DFT results

C9H12O5 (No. 2)
functional: r2SCAN+rVV10
mean Bader basin volume V_Bader of C: 7.1 Å3
mean Bader basin volume V_Bader of H: 5.8 Å3
mean Bader basin volume V_Bader of O: 15.4 Å3

ZnSbF5 (No. 9)
functional: DFT-r2SCAN
mean Bader basin volume V_Bader of Zn: 9.7 Å3
mean Bader basin volume V_Bader of Sb: 19.1 Å3
mean Bader basin volume V_Bader of F: 15.0 Å3